Computed values

FeGa2 (Fddd); SevenNet-0 (machine-learned potential); mean atomic volume 13 Å^3/atom
hexagonal gallium(III) sulfide, (0001) biaxial strain, ε = +2%; evGW@r2SCAN; computed band-gap energy 3.8 eV [experiment: unstrained Ga2S3 (Cc): band gap = 2.8 eV]